Computed values

We ran HSE on Zr₃GaN (Cmcm) and found that its N(E) within ~0.4 eV of EF is 0.413 states/eV per atom.